Computed values

VCo6Be16 (Fd-3m), no spin by r2SCAN → B0 159 GPa
cadmium metavanadate (No. 6) by r2SCAN+rVV10 → B0 45 GPa
ScZrF6 (R-3m) by r2SCAN → cell volume per atom 17.4 Å^3/atom
potassium pentafluoromanganate(III) (No. 15) by r2SCAN+U+rVV10 → density ρ 2.98 g/cm³, decomposition energy (negative if stable) -10 meV per atom; vs expt.: K2MnF5 (phase not stated): density = 2.985 g/cm³ (298 K)
Rb3Fe3Cl13 (No. 3) by r2SCAN+rVV10 → density ρ 2.62 g/cm³, decomposition energy (negative if stable) 55 meV per atom, cohesive energy Ec 3.29 eV atom⁻¹
cobalt sesquioxide (No. 167) by PBE+U → density ρ 6.30 g/cm³; vs expt.: Co2O3 (phase not stated): density = 5.18 g/cm³ (288 to 298 K)
Na5BiO4 (No. 2) by r2SCAN → cell volume per atom 15.4 Å^3/atom
LiFe4Al8 (No. 139) by r2SCAN → net spin moment 0.58 μ_B/atom